Computed values

Formula  Symmetry  Theory  Remark  Ratio of κph along the most conductive direction to that along the least conductive (600 K, Boltzmann equation, r²SCAN+U)  Minimum over directions of the lattice thermal conductivity κl at 600 K from Boltzmann transport using r2SCAN with a Hubbard U correction [W/m·K]  Isotropically averaged lattice contribution to the thermal conductivity at 600 K (DFT+U, r2SCAN functional) [W/m·K]
GaCrO3  C2/c  Boltzmann equation in r2SCAN+U  without scattering by spins  1.66  9.75  12.73